When NaAlO2 in I-42d, tetragonal is calculated with r²SCAN, the ΔHf is -2.80 eV atom⁻¹. In experiments on NaAlO2 (Pna21), the formation enthalpy is -1133 kJ/mol (298 K).